At the B3LYP-D4/C-PCM level, the aqueous first transition state of Si-C bond cleavage by anionic OH⁻ in Si(OH)₃-CH₃, an OSG low-k cluster model (no further explicit waters, etchant at 1 mol/L, associative path; at this point: Si-O forms) shows a length of the Si–C bond to the leaving group of 1.863 Å, a magnitude of the unstable-mode frequency of 200 1/cm, a Si-O distance (forming bond) of 2.383 Å and an angle between the forming bond and the leaving-group bond of 86 degrees.